ωB97M-V//r²SCAN+rVV10 gives the reaction Zn(CH3)2(g) → ZnCH3* + CH3* (dissociative adsorption; ZnCH3 goes to the As atom and CH3 to the Ga atom) at two top atoms that surface each other across a trough (bare Ga and bare As) on bare GaAs(110) surface (A = 1.35 nm² per surface cell) (remark: not checked against measurements) an adsorption energy before reaction, E(adsorbed) − E(separated) of -0.68 eV and a reaction energy relative to the separated reactants of -0.88 eV.